PBEsol on HSE06 geometries gives the Ge–vacancy complex (Ge_Si–V_O) in alpha-quartz SiO2 (spin-1/2 center with charge +1 and roughly C1 symmetry) (remark: this charge is never the stable one) a net spin on all the Ge atoms of 0.60 electrons, a net spin on all the O atoms of 0.37 electrons and a net spin on all the Si atoms of 0.02 electrons.